{"compound": "amorphous 3:1:2 indium-gallium-zinc oxide", "system": "Ga atom (bonded to 5 O; to 4 O without the defect; 2.45 Å from the defect) at an O vacancy holding two H (charge +2; as one H on metal and a hydroxyl; the missing O was bonded to 2 In and 1 Ga; nearest metals In at 2.1 Å, In at 2.4 Å, Ga at 2.4 Å, Ga at 3.2 Å and Zn at 3.5 Å)", "method": "DFT-r2SCAN", "remark": "not checked against measurements; a learned potential made the glass; without the cell's charged background, about 0.2 eV higher per unit of positive charge; with the core hole its sign may differ", "Ga 1s binding energy shift without final-state effects, relative to the Ga average in the defect-free film [eV]": -0.04, "ΔEB(Ga 1s, initial state) with respect to the same site in the defect-free cell [eV]": 0.15}
{"compound": "a-Ga-Zn-O (cation ratio Ga:Zn = 1:5)", "system": "Ga atom (bonded to 4 O; 3.81 Å from the defect) at an O vacancy (charge +2; the missing O was bonded to 1 Ga and 3 Zn; nearest metals Zn at 2.1 Å, Zn at 2.2 Å, Zn at 2.3 Å, Ga at 2.4 Å and Zn at 3.5 Å)", "method": "DFT-r2SCAN", "remark": "not checked against measurements; a learned potential made the glass; includes a lasting rearrangement of the glass; without the cell's charged background, about 0.2 eV higher per unit of positive charge; with the core hole its sign may differ", "Ga 1s binding energy shift without final-state effects, relative to the Ga average in the defect-free film [eV]": 0.30, "ΔEB(Ga 1s, initial state) with respect to the same site in the defect-free cell [eV]": 0.82}
{"compound": "InGaZnO4 with an amorphous structure", "system": "Ga atom (bonded to 4 O; to 5 O without the defect; 2.29 Å from the defect) at an O vacancy (charge 0; the missing O was bonded to 1 In and 3 Ga; nearest metals Ga at 1.8 Å, Ga at 2.3 Å, Ga at 2.3 Å, In at 2.4 Å and Ga at 3.6 Å)", "method": "DFT-r2SCAN", "remark": "not checked against measurements; a learned potential made the glass; it may ionize in a larger cell; with the core hole its sign may differ", "Ga 1s binding energy shift without final-state effects, relative to the Ga average in the defect-free film [eV]": 0.32, "ΔEB(Ga 1s, initial state) with respect to the same site in the defect-free cell [eV]": 0.24}
{"compound": "amorphous In-Ga-Zn oxide (In:Ga:Zn = 2:3:1)", "system": "Ga atom (bonded to 5 O; 4.00 Å from the defect) at an O vacancy (charge +2; the missing O was bonded to 1 In and 2 Ga; nearest metals Ga at 2.2 Å, In at 2.3 Å, Ga at 2.4 Å, Ga at 3.4 Å and Zn at 3.5 Å)", "method": "DFT-r2SCAN", "remark": "not checked against measurements; a learned potential made the glass; without the cell's charged background, about 0.2 eV higher per unit of positive charge; with the core hole its sign may differ", "Ga 1s binding energy shift without final-state effects, relative to the Ga average in the defect-free film [eV]": 0.05, "ΔEB(Ga 1s, initial state) with respect to the same site in the defect-free cell [eV]": 0.37}
{"compound": "amorphous 3:1:1 indium-gallium-zinc oxide", "system": "Ga atom (bonded to 5 O; 3.74 Å from the defect) at interstitial H (charge -1; as H on metal; nearest metals In at 1.9 Å, In at 1.9 Å, Ga at 2.7 Å, Zn at 3.0 Å and Zn at 3.0 Å)", "method": "DFT-r2SCAN", "remark": "not checked against measurements; a learned potential made the glass; usually not the lowest form at this charge; includes a lasting rearrangement of the glass; without the cell's charged background, about 0.2 eV higher per unit of positive charge; with the core hole its sign may differ", "Ga 1s binding energy shift without final-state effects, relative to the Ga average in the defect-free film [eV]": -0.20, "ΔEB(Ga 1s, initial state) with respect to the same site in the defect-free cell [eV]": 0.04}
{"compound": "amorphous In-Ga-Zn oxide (In:Ga:Zn = 1:3:6)", "system": "Ga atom (bonded to 4 O; 3.98 Å from the defect) at an O vacancy (charge 0; the missing O was bonded to 1 Ga and 3 Zn; nearest metals Zn at 1.5 Å, Zn at 1.6 Å, Zn at 1.9 Å, Ga at 2.6 Å and Zn at 3.1 Å)", "method": "DFT-r2SCAN", "remark": "not checked against measurements; a learned potential made the glass; includes a lasting rearrangement of the glass; with the core hole its sign may differ", "Ga 1s binding energy shift without final-state effects, relative to the Ga average in the defect-free film [eV]": 0.17, "ΔEB(Ga 1s, initial state) with respect to the same site in the defect-free cell [eV]": 0.28}
{"compound": "a-Ga-Zn-O (cation ratio Ga:Zn = 1:1)", "system": "Ga atom (bonded to 4 O; 3.77 Å from the defect) at interstitial H (charge +1; as a hydroxyl; nearest metals Zn at 2.3 Å, Zn at 2.4 Å, Zn at 2.5 Å, Zn at 2.8 Å and Zn at 3.2 Å)", "method": "DFT-r2SCAN", "remark": "not checked against measurements; a learned potential made the glass; without the cell's charged background, about 0.2 eV higher per unit of positive charge; with the core hole its sign may differ", "Ga 1s binding energy shift without final-state effects, relative to the Ga average in the defect-free film [eV]": 0.05, "ΔEB(Ga 1s, initial state) with respect to the same site in the defect-free cell [eV]": 0.04}
{"compound": "amorphous 2:2:1 indium-gallium-zinc oxide", "system": "Ga atom (neighbours O at 1.79, 1.87, 1.88 and 2.00 Å; nearest metal Ga at 2.84 Å; 3.25 Å from the defect) at interstitial H (charge +1; as a hydroxyl; nearest metals Ga at 2.3 Å, Zn at 2.5 Å, Zn at 2.9 Å, In at 3.0 Å and In at 3.1 Å)", "method": "DFT-r2SCAN", "remark": "not checked against measurements; a learned potential made the glass; without the cell's charged background, about 0.2 eV higher per unit of positive charge; with the core hole its sign may differ", "Ga 1s binding energy shift without final-state effects, relative to the Ga average in the defect-free film [eV]": 0.13, "ΔEB(Ga 1s, initial state) with respect to the same site in the defect-free cell [eV]": 0.42}
{"compound": "amorphous 2:1:1 indium-gallium-zinc oxide", "system": "Ga atom (bonded to 4 O; 3.77 Å from the defect) at interstitial H (charge -1; as a hydroxyl; nearest metals Zn at 2.5 Å, Zn at 2.6 Å, In at 2.6 Å, In at 2.8 Å and Ga at 2.8 Å)", "method": "DFT-r2SCAN", "remark": "not checked against measurements; a learned potential made the glass; metals trap two of the electrons, and in HSE06 such forms are almost never as stable as charge +1; includes a lasting rearrangement of the glass; without the cell's charged background, about 0.2 eV higher per unit of positive charge; with the core hole its sign may differ", "Ga 1s binding energy shift without final-state effects, relative to the Ga average in the defect-free film [eV]": -0.17, "ΔEB(Ga 1s, initial state) with respect to the same site in the defect-free cell [eV]": 0.08}
{"compound": "a-In-Ga-O (cation ratio In:Ga = 1:2)", "system": "Ga atom (bonded to 5 O; to 6 O without the defect; 3.64 Å from the defect) at an O vacancy holding one H (charge -1; as H on metal; the missing O was bonded to 4 In; nearest metals In at 2.0 Å, In at 2.1 Å, In at 2.2 Å, In at 2.8 Å and Ga at 3.3 Å)", "method": "DFT-r2SCAN", "remark": "not checked against measurements; a learned potential made the glass; metals trap two of the electrons, and in HSE06 such forms are almost never as stable as charge +1; without the cell's charged background, about 0.2 eV higher per unit of positive charge; with the core hole its sign may differ", "Ga 1s binding energy shift without final-state effects, relative to the Ga average in the defect-free film [eV]": 0.09, "ΔEB(Ga 1s, initial state) with respect to the same site in the defect-free cell [eV]": -0.47}
{"compound": "Ga2O3 with an amorphous structure", "system": "Ga atom (neighbours O at 1.81, 1.84, 1.85 and 1.91 Å; nearest metal Ga at 3.12 Å; 2.4 Å from the defect) at interstitial H (charge +1; as a hydroxyl; nearest metals Ga at 2.3 Å, Ga at 2.4 Å, Ga at 2.4 Å, Ga at 2.8 Å and Ga at 3.0 Å)", "method": "DFT-r2SCAN", "remark": "not checked against measurements; a learned potential made the glass; without the cell's charged background, about 0.2 eV higher per unit of positive charge; with the core hole its sign may differ", "Ga 1s binding energy shift without final-state effects, relative to the Ga average in the defect-free film [eV]": 0.50, "ΔEB(Ga 1s, initial state) with respect to the same site in the defect-free cell [eV]": 0.59}
{"compound": "amorphous 1:3:2 indium-gallium-zinc oxide", "system": "Ga atom (bonded to 4 O; 2.30 Å from the defect) at an O vacancy holding one H (charge -1; as H on metal; the missing O was bonded to 2 Ga and 1 Zn; nearest metals Zn at 1.2 Å, Ga at 1.8 Å, Ga at 2.2 Å, Zn at 3.1 Å and Zn at 3.6 Å)", "method": "DFT-r2SCAN", "remark": "not checked against measurements; a learned potential made the glass; metals trap two of the electrons, and in HSE06 such forms are almost never as stable as charge +1; includes a lasting rearrangement of the glass; without the cell's charged background, about 0.2 eV higher per unit of positive charge; with the core hole its sign may differ", "Ga 1s binding energy shift without final-state effects, relative to the Ga average in the defect-free film [eV]": 0.27, "ΔEB(Ga 1s, initial state) with respect to the same site in the defect-free cell [eV]": 0.52}